Calculated properties

Au2H2PCl (space group Pm) by PBEsol+D3(BJ) (remark: doubtful: it includes the strain energy of another functional's geometry) => E_form 0.1 eV/atom
Ba2S3 (space group I41md) by MACE-MPA-0 (machine-learned potential) => E_form -1.6 eV/atom
CdIn2GeO6 (space group P-6m2) by GGA-PBE => E_form -1.3 eV/atom
CdHgZnSe3 (space group Cm) by PET-OMAD-S (machine-learned potential) => E_form -0.5 eV/atom
W3Mo2Si10 (space group Fmmm) by GGA-PBEsol => E_form -0.5 eV/atom
SnGe2SeTe2 (space group Imm2) by GGA-PBE => E_form -0.2 eV/atom
SnSiGe2 (space group Cm) by r²SCAN => E_form 0.1 eV/atom
PbFe2HfO6 (space group R32) by GGA-PBEsol => E_form -1.7 eV/atom